Simulation summary

According to transition-state theory on r2SCAN+rVV10 (no better than guessing on published processes), the initial uptake of tricarbonyl(2,3-dimethylbutadiene)ruthenium after the inhibitor acetic acid (100 Pa; a layer with a one-molecule gap in each cell wherever it stays, which leaves SiOCH with none) on bare Ru(0001) versus methylated amorphous SiO2 (a model of SiOCH), with 2.8 Si-CH3 and 1.4 OH per nm² (precursor partial pressure 10 Pa) (remark: this method missed its lab check on sticking probabilities; first steps on ideal surfaces, not a film's selectivity; one patch of a glass that a learned potential made; the limits are for a further step that takes 1 s or no time; the slab may have a lower form; this approach missed its lab check on selectivity; uptake on Ru(0001) is rough; uptake on SiOCH may be too low) has a lower limit of log10 of the uptake-rate ratio Ru(0001)/SiOCH at 150 °C of -11.9, a lower limit of log10 of the uptake-rate ratio Ru(0001)/SiOCH at 250 °C of -9.7, a lower limit of log10 of the uptake-rate ratio Ru(0001)/SiOCH at 350 °C of -8.2, a maximum log10 ratio of uptake rates, Ru(0001) over SiOCH, at 150 °C (upper bound) of -10.6, a maximum log10 ratio of uptake rates, Ru(0001) over SiOCH, at 250 °C (upper bound) of -7.0 and a maximum log10 ratio of uptake rates, Ru(0001) over SiOCH, at 350 °C (upper bound) of -5.5.